DFT results

We ran r2SCAN meta-GGA on monoclinic HgSn2Se3 (mercury tin selenide) [C2/c, monoclinic] (carriers: holes, per-atom: 0.05) and found that its r2SCAN-calculated critical temperature for superconductivity at a hole doping level of 0.05 per atom is 5.0 K, its anisotropic Tc at a doping of 0.05 holes per atom (r2SCAN) is 5.4 K, its λ (r2SCAN, 0.05 holes/atom) is 0.93 and its r2SCAN logarithmically averaged phonon energy ħω_log at a doping of 0.05 holes per atom is 7.2 meV.

When Ba3Sr2In2Se6 [R-3m] (carriers: holes, per-atom: 0.05) is calculated with r2SCAN meta-GGA, the r2SCAN-calculated critical temperature for superconductivity at a hole doping level of 0.05 per atom is 4.7 K, the anisotropic Tc at a doping of 0.05 holes per atom (r2SCAN) is 4.6 K, the λ (r2SCAN, 0.05 holes/atom) is 1.04 and the r2SCAN logarithmically averaged phonon energy ħω_log at a doping of 0.05 holes per atom is 5.4 meV.